Task: estimate the r2SCAN, of the electrons alone, at long wavelengths result for Mg3BN3 (space group P63/mmc).
Answer: refractive index 1.958 and birefringence 0.222

Task: estimate the r2SCAN, of the electrons alone, at long wavelengths result for potassium gold niobium oxide (K2AuNbO4) (space group #38).
Answer: refractive index 2.180 and birefringence 0.361

Task: estimate the r2SCAN, of the electrons alone, at long wavelengths result for cesium phosphate (space group #121).
Answer: refractive index 1.633 and birefringence 0.002

Task: estimate the r2SCAN, of the electrons alone, at long wavelengths result for K3LuAs2O8 (space group #164).
Answer: refractive index 1.684 and birefringence 0.004

Q: What does r2SCAN, of the electrons alone, at long wavelengths give for cesium sodium actinium oxide (CsNaAc2O4) (space group #156)?
A: The refractive index is 1.903 and the birefringence is 0.118.

Task: estimate the r2SCAN, of the electrons alone, at long wavelengths result for lithium tetrachloroiodate (space group #2).
Answer: refractive index 1.980 and birefringence 0.545

Q: What does r2SCAN, of the electrons alone, at long wavelengths give for beryllium tin fluoride (BeSnF4) (space group #11)?
A: The refractive index is 1.588 and the birefringence is 0.052.

Q: What does r2SCAN, of the electrons alone, at long wavelengths give for ScSbO3 (space group Pnma)?
A: The refractive index is 2.391 and the birefringence is 0.104.

Task: estimate the r2SCAN, of the electrons alone, at long wavelengths result for thallium gold telluride (TlAuTe) (space group #198).
Answer: refractive index 4.240 and birefringence 0.000

Task: estimate the r2SCAN, of the electrons alone, at long wavelengths result for TiGeO4 (space group #18).
Answer: refractive index 2.360 and birefringence 0.111

Q: What does r2SCAN, of the electrons alone, at long wavelengths give for BeCN2 (space group #119)?
A: The refractive index is 1.869 and the birefringence is 0.649.

Task: estimate the r2SCAN, of the electrons alone, at long wavelengths result for lead borophosphate (space group #152).
Answer: refractive index 1.854 and birefringence 0.037

Task: estimate the r2SCAN, of the electrons alone result for NbCu3TeSe3 (space group #160).
Answer: refractive index 2.731 and birefringence 0.049

Q: What does r2SCAN, of the electrons alone give for AgBr (space group P63/mmc)?
A: The refractive index is 2.286 and the birefringence is 0.130.
In experiments on AgBr (Fm-3m), the refractive index is 2.2 (at 10000 nm).

Task: estimate the r2SCAN, of the electrons alone, at long wavelengths result for ZrCs2SeCl4 (space group #71).
Answer: refractive index 1.691 and birefringence 0.163

Q: What does r2SCAN, of the electrons alone, at long wavelengths give for BaSi2B2O8 (space group #150)?
A: The refractive index is 1.630 and the birefringence is 0.020.
When BaSi2B2O8 (Pnma) is measured, the refractive index is 1.656 (at 589 nm, middle principal value).

Q: What does r2SCAN, of the electrons alone, at long wavelengths give for PbTlSCl (space group #36)?
A: The refractive index is 2.699 and the birefringence is 0.209.

Task: estimate the r2SCAN, of the electrons alone, at long wavelengths result for pyrochlore neodymium dititanate.
Answer: refractive index 2.354 and birefringence 0.000

Task: estimate the r2SCAN, of the electrons alone result for magnesium tin phosphide (MgSnP2) (space group #115).
Answer: refractive index 2.904 and birefringence 0.128

Q: What does r2SCAN, of the electrons alone, at long wavelengths give for stannous sulfate (space group #62)?
A: The refractive index is 1.784 and the birefringence is 0.083.

Task: estimate the r2SCAN, of the electrons alone, at long wavelengths result for NaAcO2 (space group I41/amd).
Answer: refractive index 1.869 and birefringence 0.043

Q: What does r2SCAN, of the electrons alone, at long wavelengths give for NaTaO2 (space group R3m)?
A: The refractive index is 2.626 and the birefringence is 1.123.

Task: estimate the r2SCAN, of the electrons alone, at long wavelengths result for Rb3TeO4F (space group #215).
Answer: refractive index 1.523 and birefringence 0.000

Q: What does r2SCAN, of the electrons alone give for RhPS (space group P213)?
A: The refractive index is 3.957 and the birefringence is 0.000.